DFT results

PET-MAD-S 1.6 (machine-learned potential) run on CsRbLiInH₆ (P3m1, No. 156) finished: volume = 17.2 Å³/atom
DFT (LDA) run on Mg2Cd2SSe3 (P3m1), -1% biaxial strain in the (11-20) plane finished: volume = 25.7 Å³/atom
hybrid DFT (HSE06) run on Ag₃O₂ (R-3m, No. 166) finished: volume = 17.5 Å³/atom
PET-MAD-S 1.6 (machine-learned potential) run on ordered In₀.₅Ga₀.₅Sb (P2/m, No. 10) (remark: doubtful) finished: volume = 26.3 Å³/atom
DFT (PBEsol) run on CsKWO₂F₄ (Cm, No. 8), +1.5% isotropic strain within the (001) plane finished: volume = 18.5 Å³/atom
DFT (LDA) run on Pb₂ZnS₃ (Cmcm, No. 63) finished: volume = 21.9 Å³/atom
HISS run on Cs₂MgI₂Cl₂ (I4/mmm, No. 139), [100] axis strained uniaxially by -0.75% finished: volume = 37.1 Å³/atom
DFT (PBEsol) run on Ti3AlC (Pm-3m), -1.2% biaxial strain in the (001) plane finished: volume = 13.9 Å³/atom
hybrid DFT (HSE06) run on Sc2ZnGa (Fm-3m) finished: volume = 18.7 Å³/atom
hybrid DFT (HSE06) run on ordered Cd₀.₇₅Zn₀.₂₅Te (Amm2, No. 38), [100] axis strained uniaxially by +3% finished: volume = 34.1 Å³/atom
DFT (PBEsol) run on LaBiScAlO₆ (R3, No. 146) finished: volume = 12.0 Å³/atom
DFT (r2SCAN) run on Y₂Pt₃RhAl₂ (P3m1, No. 156) finished: volume = 18.4 Å³/atom